Simulation summary

With HSE06 hybrid DFT, we obtain for near-interfacial V_O defect with one F atom added, a-SiO2 on a-InGaZnO4, model #2 (0.5 Å into the amorphous InGaZnO4 from interface 2) (remark: one site in one model; not checked against measurements) a binding energy of F relative to a free F atom (positive if bound), charge state +1 before and after binding of 6.72 eV.